- pristine Rh(111), ordered monolayer of the thiol C11H25NS (R-SH → RS* + ½ H2, R = 11-aminoundecyl), 2-molecule cell, 4.6 molecules/nm²: rev-vdW-DF2 (remark: this kind of calculation missed its lab check) monolayer thickness (top atom of the uncoated surface to top atom of the molecules, excluding H) 13.9 Å